Cu$_{2}$Nb [P6/mmm] / PBEsol / density of states within about 0.2 eV of the Fermi level 0.303 states/eV per atom / mean Fermi velocity 5.499 10⁵ m/s / shear modulus (Hill average) 90.56 GPa / Young's modulus (Hill average) 233.6 GPa / elastic constant C11 331.3 GPa / elastic constant C12 119.1 GPa
W$_{4}$Nb$_{2}$TaNi [C2/m], ε$_{biax}$ = -2% in the (001) plane / WC / density of states within about 0.2 eV of the Fermi level 0.786 states/eV per atom